{"compound": "Sc2ZnGa", "space_group": "Fm-3m", "system": "(110) facet, 11.7 Å film", "method": "r2SCAN", "DOS near EF (about ±0.2 eV) [states/eV per atom]": 0.888}
{"compound": "Mg3La2Pd2", "space_group": "C2/m", "system": "(100) facet, 14.4 Å film", "method": "mBEEF", "DOS near EF (about ±0.2 eV) [states/eV per atom]": 0.686}